Relaxed structures from a DFT study of interstitial O near the interface of monoclinic HfO2(001) on amorphous SiO2

They can include metastable forms and reference structures, such as a clean host or a free molecule. Learned potentials proposed many of the starting structures, and made any amorphous part.

A periodic cell (Hf100O357Si78, charge -2), relaxed in HSE06:
535
Lattice="11.5873 11.5557 0 -11.3424 11.5557 0 0 0 26.6217" pbc="T T T"
O -0.894 1.813 0.044
O 0.542 4.076 0.044
O 7.743 12.087 0.025
O 2.912 8.64 0.09
O -3.502 8.827 0.109
O 7.973 8.88 0.132
O -7.97 11.317 0.094
O -0.816 13.368 0.121
O 0.663 15.629 0.072
O 3.016 20.197 0.091
O 1.217 6.733 0.208
O 3.495 11.328 0.157
O 1.303 18.284 0.215
O -5.176 15.711 0.31
O 6.375 15.736 0.407
O -1.832 5.277 0.543
O 0.617 9.308 0.516
O -8.547 13.847 0.481
O -1.698 16.841 0.528
O 0.73 20.851 0.512
O -3.869 11.813 0.628
O 2.932 13.868 0.563
O -6.011 7.049 0.73
Hf -5.761 11.395 0.709
O 5.497 7.001 0.786
Hf 6.05 11.523 0.773
Hf 3.587 6.791 0.954
Hf -1.442 9.009 0.979
Hf 3.683 18.346 0.978
Hf -1.317 20.55 0.995
Hf 0.803 2.235 1.223
Hf 9.262 12.258 1.199
Hf 0.938 13.78 1.243
Hf -3.581 16.05 1.261
Hf -3.635 4.401 1.397
Hf -2.206 12.348 1.423
Hf -6.61 14.75 1.389
Hf 4.913 14.769 1.479
Hf 0.151 5.596 1.58
Hf -9.05 10.102 1.558
Hf 2.477 10.118 1.553
Hf 0.263 17.131 1.603
Hf -4.63 7.957 1.689
Hf 6.832 8.035 1.705
O 3.62 4.903 1.75
O -10.125 11.873 1.763
O 1.334 11.866 1.797
O 8.517 14.096 1.831
O -3.023 14.246 1.823
O 3.791 16.476 1.804
O -5.572 9.716 1.897
O 5.829 9.733 1.894
O -0.812 7.362 2.012
O -0.7 18.895 2.009
O -1.332 10.688 2.406
O 10.153 10.73 2.354
O -5.864 13.005 2.359
O 5.562 12.985 2.376
O 0.917 3.792 2.53
O -3.712 6.142 2.503
O 7.725 11.651 2.525
O -3.591 17.724 2.474
O 3.304 8.344 2.572
O -8.174 8.355 2.566
O 1.048 15.329 2.561
O -0.616 1.767 2.704
O -2.834 8.66 2.725
O 8.646 8.678 2.709
O 1.682 6.274 2.831
O -7.576 10.95 2.769
O -0.507 13.297 2.754
O -5.041 15.572 2.827
O 1.811 17.824 2.823
O 3.817 10.947 2.889
O 6.507 15.45 2.921
O -1.107 5.145 3.219
O -7.805 14.402 3.211
O -1.012 16.661 3.233
O 1.259 9.734 3.273
O -3.198 12.112 3.288
O 3.681 14.42 3.271
O 1.377 21.297 3.26
O -5.581 7.552 3.481
O 5.919 7.597 3.526
Hf -11.179 11.562 3.635
Hf 7.479 13.494 3.628
Hf 2.609 4.612 3.694
Hf -1.959 6.976 3.718
Hf -6.612 9.323 3.745
Hf 0.364 11.549 3.662
Hf -4.201 13.841 3.692
Hf 2.75 16.179 3.72
Hf -1.861 18.529 3.715
Hf 4.833 9.36 3.771
Hf -7.391 12.598 4.026
Hf -0.649 3.352 4.141
Hf 1.775 7.939 4.127
Hf -2.789 10.298 4.104
Hf 8.602 10.384 4.098
Hf 4.12 12.616 4.067
Hf 1.877 19.497 4.133
Hf -5.129 5.618 4.207
Hf -0.481 14.905 4.168
Hf -5.034 17.241 4.174
O -2.681 3.299 4.407
O -9.408 12.325 4.396
O 2.063 12.368 4.433
O 4.311 5.391 4.473
O -4.799 10.014 4.47
O 6.617 10.088 4.481
O -2.487 14.582 4.516
O 4.448 16.951 4.498
O -0.233 7.567 4.578
O 8.887 12.361 4.551
O -0.115 19.099 4.562
O -5.489 12.86 5.031
O -0.761 22.01 5.011
O 1.297 3.647 5.09
O -3.24 5.992 5.145
O -0.913 10.564 5.054
O 6.029 12.872 5.056
O 1.426 15.199 5.121
O -3.138 17.453 5.116
O 3.641 8.242 5.174
O -7.829 8.253 5.156
O -0.285 1.477 5.302
O -7.084 10.712 5.343
O -2.418 19.876 5.342
O 2.062 6.078 5.42
O -2.501 8.416 5.385
O 4.36 10.717 5.397
O -0.186 13.029 5.356
O -4.746 15.312 5.381
O 2.188 17.631 5.42
O 6.671 15.483 5.535
O 1.365 8.982 5.923
O -3.184 11.312 5.922
O -7.755 13.603 5.887
O 3.732 13.605 5.929
O 1.48 20.509 5.926
O -0.967 4.37 5.966
O -0.852 15.936 5.967
O 5.951 6.527 6.068
O -5.519 6.639 6.054
O 8.274 10.793 6.249
Hf 1.568 1.739 6.261
Hf -3.007 4.096 6.327
Hf -0.608 8.631 6.347
Hf -5.187 10.967 6.287
Hf 1.723 13.306 6.295
Hf -2.87 15.611 6.341
Hf -0.532 20.22 6.306
Hf 3.919 6.355 6.376
Hf 6.271 10.915 6.366
Hf 4.056 17.921 6.374
Hf 9.879 11.998 6.541
Hf -8.375 9.659 6.734
Hf -1.439 11.982 6.711
Hf -6.042 14.302 6.707
Hf 5.46 14.328 6.728
Hf 0.765 5.066 6.775
Hf -3.773 7.366 6.791
Hf 3.101 9.656 6.756
Hf 0.881 16.646 6.794
Hf -3.659 18.896 6.779
O -9.331 11.452 7.026
O 4.346 4.524 7.139
O 6.531 8.997 7.072
O -4.744 9.146 7.121
O 2.128 11.451 7.06
O -2.378 13.792 7.142
O 8.986 13.791 7.053
O -0.157 6.862 7.239
O 4.462 16.1 7.164
O -0.057 18.424 7.232
O -0.483 21.866 7.607
O 1.648 3.367 7.703
O -0.592 10.289 7.654
O -5.145 12.608 7.657
O 6.323 12.6 7.679
O 1.761 14.925 7.731
O -2.904 5.675 7.785
O 3.965 7.946 7.788
O -7.476 7.971 7.77
O -2.785 17.207 7.774
O 0.088 1.325 7.903
O -6.69 10.524 7.928
O 2.436 5.914 8.046
O -2.111 8.203 8.045
O 4.768 10.518 7.973
O 0.22 12.854 7.964
O -4.334 15.177 7.991
O 7.134 15.193 8.048
O 2.552 17.489 8.049
O -2.022 19.766 8.014
O 1.989 9.304 8.523
O -2.529 11.636 8.522
O 9.011 11.729 8.533
O -7.077 13.982 8.533
O 2.115 20.874 8.503
O -0.314 4.72 8.62
O 4.402 14 8.562
O -0.203 16.273 8.63
O -4.816 7.043 8.687
O 6.67 7.026 8.72
Hf -10.432 11.136 8.815
Hf -5.811 8.813 8.935
Hf 1.081 11.119 8.881
Hf -3.446 13.423 8.896
Hf 8.023 13.447 8.9
Hf 3.304 4.202 8.963
Hf 5.643 8.777 8.952
Hf 3.431 15.772 8.975
Hf -1.131 18.086 9.048
Hf -1.243 6.514 9.064
Hf 0.148 2.893 9.34
Hf 9.361 9.897 9.274
Hf -6.665 12.149 9.276
Hf 4.819 12.164 9.293
Hf -4.375 5.215 9.444
Hf -2.097 9.836 9.361
Hf 0.27 14.459 9.375
Hf -4.255 16.748 9.43
Hf 2.591 19.129 9.436
Hf 2.474 7.551 9.452
O -8.665 11.816 9.65
O -4.082 9.531 9.743
O 7.369 9.6 9.656
O 2.82 11.818 9.682
O -1.842 2.502 9.838
O 0.514 7.109 9.931
O -1.718 13.994 9.874
O -6.264 16.441 9.863
O 5.205 16.461 9.876
O 0.634 18.67 9.911
O -0.222 10.136 10.213
O -0.115 21.688 10.172
O 2.005 3.171 10.298
O -4.774 12.392 10.252
O 6.701 12.414 10.262
O 2.129 14.735 10.321
O -2.517 5.399 10.419
O -7.061 7.744 10.393
O 4.403 7.722 10.405
O -2.401 16.93 10.404
O 0.432 0.996 10.517
O -6.341 10.23 10.511
O 5.127 10.219 10.531
O -4.021 14.836 10.529
O 2.814 5.59 10.637
O 0.577 12.55 10.56
O 7.452 14.861 10.563
O 2.937 17.157 10.641
O -1.781 7.92 10.745
O -1.667 19.445 10.73
O 2.1 8.839 11.117
O -2.508 10.956 11.146
O 8.952 10.951 11.111
O -7.044 13.174 11.064
O 4.434 13.175 11.089
O 2.208 20.394 11.107
O -0.22 3.871 11.255
O -0.105 15.429 11.261
O -4.768 6.136 11.537
Hf -9.047 12.761 11.494
Hf 2.435 12.765 11.532
O -4.646 17.654 11.531
Hf -2.251 3.633 11.585
Hf 4.695 5.915 11.621
Hf -4.415 10.451 11.601
Hf 7.049 10.462 11.573
Hf -2.141 15.184 11.578
Hf 4.815 17.491 11.623
Hf 0.108 8.255 11.713
Hf 0.213 19.8 11.69
Hf -0.721 11.533 11.834
Hf 10.736 11.519 11.796
Hf -5.232 13.747 11.784
Hf 6.247 13.763 11.803
Hf -7.639 9.47 11.886
Hf 3.84 9.466 11.911
Hf 1.539 4.583 12.02
Hf 1.666 16.145 12.03
O 7.489 8.741 12.314
O -8.455 11.15 12.342
Hf -3.058 7.032 12.378
O -3.938 8.763 12.393
O 3.015 11.143 12.366
Hf -2.941 18.578 12.351
O -6.352 15.401 12.49
O 5.121 15.414 12.503
O 1.452 6.873 12.575
O 1.563 18.428 12.567
O -0.453 9.842 12.723
O -0.342 21.391 12.695
O 2.521 2.88 12.838
O -1.721 13.2 12.805
O 9.746 13.199 12.777
O -4.158 12.224 12.88
O 7.318 12.221 12.878
O 2.653 14.445 12.86
O -7.486 7.724 13.002
O 3.993 7.709 13.013
O -3.747 14.624 13.036
O -2.124 4.944 13.093
O -6.023 10.499 13.083
O 5.455 10.502 13.092
O -10.676 12.205 13.128
O 7.729 14.623 13.063
O -2.013 16.495 13.089
O -0.984 7.07 13.185
O 0.799 12.208 13.164
O -0.873 18.622 13.174
O 3.276 5.384 13.272
O 3.393 16.954 13.273
Si -7.368 14.649 13.532
Si 4.111 14.658 13.547
Si 2.706 6.875 13.588
O -6.581 13.147 13.6
O 4.895 13.154 13.62
Si -3.114 13.259 13.638
Si 8.366 13.25 13.638
Si 2.816 18.443 13.581
O 0.468 4.777 13.655
O 0.582 16.334 13.656
Si -0.883 5.579 13.934
Si -0.773 17.133 13.928
Si -6.327 11.601 14.225
Si 5.152 11.603 14.235
O 1.596 9.814 14.277
O 1.704 21.378 14.259
O -3.385 6.926 14.374
Si -10.66 11.281 14.441
O -3.277 18.51 14.351
Si 0.816 11.272 14.467
O 2.293 7.393 15.071
O -7.556 11.042 15.071
O -0.683 11.011 15.079
O 3.926 11.044 15.087
O 10.771 11.022 15.055
O -7.473 15.055 15.05
O 4.011 15.075 15.062
O 2.402 18.963 15.061
O -3.167 13.236 15.263
O 8.326 13.215 15.265
O -5.23 11.802 15.385
O 6.255 11.797 15.39
O -1.06 5.364 15.537
Si 1.61 8.787 15.54
O -0.956 16.921 15.531
Si 1.714 20.356 15.526
O -2.503 9.101 15.589
O 8.946 9.124 15.58
O -9.847 11.966 15.691
O 1.63 11.95 15.72
Si -3.231 7.647 15.782
Si -3.123 19.223 15.763
O 0.067 8.635 15.97
Si -1.11 9.762 16.026
O 0.171 20.201 15.952
Si -1 21.335 16.011
Si -4.473 12.939 16.224
Si 7.017 12.932 16.227
Si -8.59 11.127 16.286
Si 2.894 11.115 16.305
O -4.687 7.836 16.437
O 6.764 7.86 16.42
O -5.364 14.291 16.437
O 6.129 14.289 16.43
Si -6.758 15.134 16.478
Si 4.736 15.132 16.486
O -9.038 9.603 16.672
O 2.452 9.587 16.684
O 4.752 5.156 16.765
O 4.911 16.706 16.784
O -2.425 6.874 16.991
O -2.319 18.444 16.971
Si -1.203 5.827 17.072
Si -1.098 17.396 17.062
O -1.214 10.31 17.526
O 10.249 10.33 17.512
O -7.828 14.528 17.514
O 3.669 14.514 17.517
O 0.271 18.107 17.549
O 0.166 6.536 17.565
O -7.958 11.881 17.554
O 3.521 11.868 17.577
O -6.891 7.705 17.655
O 4.575 7.705 17.665
O -4.146 12.33 17.686
O 7.332 12.33 17.694
Si -5.38 8.307 17.795
Si 6.083 8.317 17.79
Si 4.205 6.144 17.93
O -5.137 9.892 17.882
O 6.314 9.903 17.89
Si 4.322 17.7 17.922
O 2.74 17.542 18.094
O -1.437 4.662 18.218
O 2.63 5.992 18.153
O -1.33 16.239 18.22
Si -8.273 13.247 18.369
Si 3.206 13.242 18.378
O 1.5 1.715 18.712
Si -4.428 11.085 18.71
Si 7.038 11.087 18.72
O 1.633 13.277 18.706
Si 1.325 17.924 18.747
Si 1.201 6.365 18.781
Si -1.394 10.595 19.087
Si 10.073 10.588 19.079
O 5.001 5.649 19.242
O -4.825 7.686 19.2
O 6.659 7.696 19.185
O 5.074 17.218 19.264
O -2.992 10.706 19.373
O 8.476 10.689 19.373
O -0.597 11.945 19.45
O 10.863 11.938 19.459
O 1.315 7.726 19.621
O 1.465 19.285 19.585
Si -0.754 4.377 19.693
O 0.65 5.186 19.737
O -7.358 13.282 19.681
O 4.107 13.282 19.699
Si -0.628 15.946 19.685
O 0.779 16.749 19.711
Si 0.389 1.469 19.867
O -5.507 11.394 19.867
O 5.968 11.406 19.883
Si 0.516 13.034 19.856
O -0.576 20.948 19.93
O -0.437 2.836 20.016
O -0.716 9.403 19.954
O -0.313 14.402 19.994
Si -5.344 6.424 20.065
Si 6.152 6.431 20.051
O -4.108 5.436 20.319
O -3.946 17.016 20.318
O -9.626 10.129 20.437
Si 0.732 8.921 20.509
O 1.824 10.127 20.458
Si 0.877 20.472 20.481
Si 4.95 12.349 20.702
Si -6.511 12.351 20.682
O -1.687 4.866 20.919
O -1.538 16.432 20.931
O -10.148 12.546 21.211
O 1.314 12.558 21.204
O -6.021 6.821 21.488
O 5.466 6.824 21.472
O -7.648 11.549 21.546
O -5.495 13.283 21.506
O 5.95 13.279 21.544
Si -3.152 5.016 21.552
Si -9.248 11.228 21.581
Si 2.202 11.237 21.592
O 3.806 11.544 21.556
Si -3.005 16.585 21.559
O -6.106 15.756 21.973
O 5.356 15.756 22.018
O 0.734 20.003 22.027
O 0.576 8.467 22.057
O -3.582 15.163 22.142
O 7.874 15.152 22.155
Si -5.082 14.567 22.373
Si 6.376 14.56 22.41
Si 5.044 5.701 22.561
Si 5.155 17.262 22.59
O -3.183 6.21 22.663
O -3.044 17.77 22.684
O -9.713 10.577 23.007
O 1.718 10.604 23.021
O 3.555 5.831 23.101
O 3.666 17.377 23.135
Si 0.762 9.32 23.42
Si 0.908 20.854 23.394
O -5.322 17.38 23.839
O -5.455 5.868 23.861
O -0.683 9.783 23.947
O -5.259 14.041 23.898
O 6.212 14.037 23.936
O -0.54 21.331 23.889
Si -4.057 6.633 23.983
Si -3.94 18.166 24
O -4.329 8.196 24.24
O 7.092 8.157 24.299
O -1.141 12.229 24.34
O 10.315 12.215 24.289
O -0.142 2.952 24.38
O 1.716 4.718 24.366
O 8.324 10.343 24.436
O -0.087 14.519 24.439
O 1.858 16.187 24.384
O -3.161 10.422 24.505
Si 3.235 5.181 24.563
O 1.362 8.407 24.604
O -7.763 12.966 24.577
Si 3.357 16.715 24.593
O 1.48 19.945 24.595
Si 9.838 10.728 24.748
O 3.711 12.991 24.652
O -0.77 5.449 24.765
Si -1.629 10.753 24.81
O -0.605 17.037 24.768
Si -6.51 13.984 24.903
O -7.197 15.434 24.901
Si 4.978 13.995 24.962
O 4.315 15.459 24.96
Si 0.349 4.339 25.061
Si 0.475 15.892 25.087
Si -0.295 1.57 25.156
Si -0.197 13.145 25.235
O -3.299 6.046 25.277
Si -4.166 9.421 25.309
Si 7.292 9.43 25.309
O -3.172 17.562 25.29
O -10.155 12.557 25.607
O 3.5 6.218 25.708
O -5.495 10.205 25.725
O 1.308 12.642 25.709
O 3.558 17.766 25.736
Si -1.778 6.185 25.791
O 6.005 10.236 25.782
Si -1.639 17.751 25.781
O -1.293 7.682 26.029
Si -8.54 12.628 25.966
O -1.198 19.26 26.01
Si 2.953 12.649 26.052
Si 1.412 8.219 26.207
Si 1.523 19.759 26.199
O -1.466 10.747 26.421
O 10.025 10.71 26.363
O -6.108 13.39 26.371
O 5.375 13.432 26.443
